* cubic caesium potassium antimonide, ε_biax = -3% in the (001) plane, all other strains zero: DD-RSH-CAM calculated VBM–CBM gap 1.93 eV; vs observed: unstrained CsK2Sb (Fm-3m): band gap 1.0 eV